clean (-111) face of HfO<sub>2</sub> in the monoclinic phase, reacted SOCl2 (split into ClOS (on Hf and O) and Cl (on Hf)), adsorbate coverage of 0.76 per nm² by r²SCAN on r²SCAN+rVV10 geometries (remark: other products may be lower) -> shift of the vacuum level by the adsorbate (relative to the adsorbate-free surface) 0.16 eV
Si(100)-(2×1) with the dangling bond of each dimer atom saturated by H, band of the bend of SiH bonded to three Si (8 modes per cell) at the reacting site after the step Si-H* + Ru(EtCp)(dmpd) → Si-Ru(EtCp)* + Hdmpd (dmpd = 2,4-dimethylpentadienyl), in-plane cell area of 1.2 nm² by r²SCAN+rVV10 (remark: not checked against measurements; the product may have lower forms) -> infrared intensity (per cell, field normal to the surface) 0.6 km/mol
a rearranged form of bare monoclinic ZrO2(001), after adsorbing 2.8 HCl per nm², 1.07 nm² cell by r²SCAN+rVV10 (remark: a rebuilt layer, which a real surface needn't reach) -> highest occupied level of the slab's upper half (relative to vacuum) -7.94 eV, lowest unoccupied level of the slab's upper half (relative to vacuum) -3.47 eV
(101)-oriented alpha-cristobalite SiO<sub>2</sub> with 4.9 Q3 Si-OH surface sites per nm², band of the symmetric C-H stretch of CH3 bonded to N (6 modes per cell) at the reacting site after the step B-O-H* + Hf(NMe2)4 → B-O-Hf(NMe2)3* + HNMe2 (earlier: BCl3 binds at O-H and loses Cl as HCl, then H2O replaces the grafted group's Cl with OH, releasing HCl (twice)), in-plane cell area of 1.6 nm² by r²SCAN+rVV10 (remark: such values missed their lab check in r2SCAN+rVV10; the product may have lower forms) -> harmonic wavenumber (intensity-weighted mean) 2939 cm-1, anharmonic wavenumber (Morse estimate) 2810 cm-1, harmonic wavenumber with D in place of H 2112 cm-1
Ti2N (P42/mnm), interstitial B, under 1 bar each of B2H6 and H2, if no compound forms by PBEsol on rescaled r²SCAN geometries (remark: not checked against measurements; beyond the dilute limit, so only a formal value) -> log10 of the solubility in B atoms per host atom (100 °C) -0.8, log10 of the solubility in B atoms per host atom (400 °C) 1.8, log10 of the solubility in B atoms per host atom (800 °C) 3.2
ZnF<sub>2</sub>(110) plus one ZnF<sub>2</sub> unit, reaction Zn(PMe3)* + PMe3(g) → Zn(PMe3)2* at the added Zn atom (originally bonded to 5 F), surface area of 1.65 nm² per cell by r²SCAN+rVV10 (remark: not checked against measurements; a state may be metastable) -> reaction energy of the ligand's uptake -1.12 eV
F diffusion along the Si-terminated 3C-SiC(111)/Ir(111) coincidence interface, coincidence-site match of 4:3 surface cells, θ = 30°, SiC strain 1.9%, 1.9% by RPBE (remark: the same calculation in r2SCAN missed its lab check; an idealized interface) -> migration barrier of the pair of substitutional F and a vacancy on Ir sites (along [-101]) 2.92 eV, migration barrier of the pair of substitutional F and a vacancy on Ir sites (along [1-21]) 2.92 eV, migration barrier of the interstitial F (along [-101]) 0.74 eV, migration barrier of the interstitial F (along [1-21]) 0.74 eV
Al(CH<sub>3</sub>)<sub>2</sub>Cl* dissociation to Al(CH<sub>3</sub>)<sub>2</sub>* and Cl* on the Al/Ni-terminated NiAl(110) surface at a preadsorbed CH<sub>2</sub>CHCH<sub>2</sub> coverage of 3.2 nm⁻², in-plane cell area 0.94 nm² by harmonic transition-state theory on optB88-vdW//rev-vdW-DF2 (remark: the same calculation in rev-vdW-DF2 missed its lab check on clean surfaces' barriers; the saddle has no imaginary mode on a rigid slab; may be too fast, as any rise to the separated fragments isn't counted) -> log10 of the forward rate constant in s⁻¹ (200 °C) 7.1, log10 of the forward rate constant in s⁻¹ (300 °C) 8.1, log10 of the forward rate constant in s⁻¹ (400 °C) 8.8, log10 of the reaction probability per collision from the gas (300 °C, if the layer doesn't block it) -1.3